Computed values

beta-Ga2O3 (C2/m), vacancy on O's site, threefold (two octahedral Ga neighbors) O site, neutral, averaged over directions
functional: PBEsol (partly with r2SCAN force constants) + T-matrix and Boltzmann transport
remark: the same calculation in r2SCAN missed its lab check; a lower structure may have been missed; this charge state may not be the stable one
300 K lattice thermal conductivity at a defect density of 1E17 cm-3: 17.0 W/m-K
phononic thermal conductivity at 300 K with 1 × 10¹⁸ defects per cubic centimeter: 16.9 W/m-K
lattice heat conductivity for 1 × 10¹⁹ defects per cubic centimeter at 300 K: 16.2 W/m-K
lattice contribution to the thermal conductivity at 300 K with 1 × 10²⁰ defects per cm³: 13.5 W/m-K
lattice part of the thermal conductivity at 300 K with 1 × 10²¹ defects per cm³: 7.44 W/m-K

a-Al2O3/a-InGa3Zn2O8 interface with a nearby oxygen vacancy, distance to interface 2 = 1.6 Å, in a-InGa3Zn2O8, neighbors 1 × Ga, 2 × Zn, E_F − E_VBM(a-InGa3Zn2O8) = 0, μ from the O2 molecule
functional: HISS
remark: one site in one model; includes a wider rearrangement of the stack; a lower structure may be missing; not checked against measurements
defect formation energy in charge state +2: -4.73 eV

the aqueous conversion of [Zr(H2PO2)(OH)3(H2O)2] (distorted octahedral, singlet, ligand bound by 1 O) to [Zr(H2PO2)(OH)3(H2O)] (trigonal bipyramidal, singlet, ligand bound by 1 O), balanced by liquid water; ligand, in any protonation state: hypophosphite
functional: r2SCAN-D4/SMD//B3LYP-D4 with no outer waters
remark: not checked against measurements
ΔG° at 25 °C: 24.5 kJ/mol

clean Ru(0001), inhibitor layer of p-toluidine (bound by toluidine → C7H8N* + ½ H2), surface cell area 1.57 nm²
functional: optB88-vdW//r2SCAN+rVV10
remark: r2SCAN+rVV10 missed its lab check on layers' densities and losses
areal density at saturation (limit: no sites left, or further molecules bound more than 2.0 eV less strongly than the first): 1.9 molecules per nm²

surface step cyclo[CH(SiH2)CHCHCHCH]* → cyclo[CH(SiH)CHCHCHCH]* + H* on the Ni-terminated δ-Ni2Si(100) surface, axes b < a < c
functional: harmonic transition-state theory on RPBE//rev-vdW-DF2
base-10 logarithm of the forward reaction rate constant in s⁻¹ at 200 °C: 11.5
base-10 logarithm of the forward reaction rate constant in s⁻¹ at 300 °C: 11.9
base-10 logarithm of the forward reaction rate constant in s⁻¹ at 400 °C: 12.1
log10 of the reverse rate coefficient in s⁻¹ per surface site at 300 °C, for unit coverages of the reacting species: 11.7

AlSb (F-43m), perfect 60° dislocation, Burgers vector 1/2⟨110⟩, line along ⟨110⟩, glide plane (111), core structure: glide set, with a 5/7 ring and a single period, dipole array with cores 21 Å apart
functional: r2SCAN meta-GGA
remark: not checked against measurements
d_min(Al-Sb) at the Al core: 2.61 angstrom
d_max(Al–Sb) at the Al core: 2.85 angstrom
Al–Al bond distance in the Al core: 2.54 angstrom

3R-MoS2 (R3m), Fe on Mo's site, with the pure elements as reservoirs
functional: HSE06 hybrid DFT
remark: a hybrid suits this metal reservoir poorly; not checked against measurements
formation energy for E_F in the middle of the band gap: 3.38 eV
defect charge state q (E_F at midgap): -1 e
ΔE_f(q = 0) with the Fermi energy at the VBM: 3.62 eV
ΔE_f(q = -1) with the Fermi energy at the VBM: 4.05 eV
ΔE_f(q = -3) with the Fermi energy at the VBM: 6.27 eV

Cl_O in amorphous In-Ga oxide (In:Ga = 1:2), O site originally coordinated by three Ga atoms at 1.86, 1.87 and 2.06 Å
functional: DD-PBE0
remark: a learned potential made the glass; not checked against measurements; one site in one model; includes a lasting rearrangement of the glass
(+1/-1) transition level below the conduction band: -0.43 eV

WO2Cl2 + Si → WO2Cl + SiCl reaction with all species adsorbed on W(110)
functional: harmonic transition-state theory on r2SCAN+rVV10//rev-vdW-DF2
remark: the same calculation in rev-vdW-DF2 missed its lab check on barriers
log10 of the reverse rate coefficient in s⁻¹ per surface site at 300 °C, for unit coverages of the reacting species: 6.1

CoSi2 (cobalt disilicide) (Fm-3m), suspended (111)-oriented film, 3.07 nm in thickness,, 30 atomic layers thick, terminated on each side by Si 0.77 Å above the next Co plane before relaxation, ordered top-side F adsorption at 8.2×10¹⁴ atoms/cm², [10-1] transport at 300 K
functional: RPBE on rescaled r2SCAN geometries
remark: not checked against measurements
ballistic conductance per unit width at E − E_F = -0.2 eV: 30.7 G₀/nm
ballistic conductance per unit width at E − E_F = -0.1 eV: 29.9 G₀/nm
ballistic conductance per unit width at E − E_F = +0.1 eV: 25.7 G₀/nm
ballistic conductance per unit width at E − E_F = +0.2 eV: 23.3 G₀/nm

an isolated pair of neutral Sc and In atoms, lowest electronic state found, relative to the separate atoms
functional: scalar-relativistic CCSD(T)
remark: not checked against measurements; less sure, as one determinant describes the pair poorly
interaction potential at an internuclear distance of 2 Å: 3.488 eV

gas-phase dissociative ionization e⁻ + GeMe3(iPr) → GeMe2(iPr) + CH3⁺ + 2 e⁻
functional: PBE0-D3(BJ)//ωB97X-D3(BJ)
remark: not checked against measurements
thermodynamic energy threshold E_thr at 0 K: 13.33 eV

hydrogenated amorphous silicon carbonitride (SiCN:H) with 39% H (modelled as Si36N22C28H54), one He atom, at one cell's lowest site, centred 3.08 Å from the nearest atom of the undisturbed glass, closest contact He to H 3.09 Å
functional: PBE0-D3(BJ) on r2SCAN+rVV10 geometries
remark: not checked against measurements; the glass is a bond-switching model
energy of solution from the gas phase (negative if energetically favourable): -0.04 eV

Si(001) surface with a 2×1 surface unit cell and Cl termination, reaction SiH3(g) + Cl* → SiH3Cl(g) (abstraction by a radical) at a surface Si atom, 2.36 nm² supercell
functional: rev-vdW-DF2//r2SCAN+rVV10
remark: r2SCAN+rVV10 missed its lab check on barriers; a barrierless path may exist
E_a from the adsorbed state: 0.03 eV
apparent barrier referenced to separated reactants: -0.12 eV
reverse activation barrier measured from the adsorbed final state: 0.64 eV
energetic span δE, max(E_j − E_i) with state j after state i, desorption included: 0.26 eV

the gas-phase dissociation RhClBr2⁺ → RhClBr + Br⁺
functional: ωB97M-V//ωB97X-D3(BJ)
remark: not checked against measurements; a ground state's spin is unsure; the ion may have a lower form
D(0 K): 3.34 eV

SiFCH3 on the Si-terminated PtSi(011) surface (axes b < a < c)
functional: r2SCAN+rVV10//rev-vdW-DF2
remark: the same calculation in rev-vdW-DF2 missed its lab check
E_form using CH4, SiH4, HF and H2 gases as references: -1.70 eV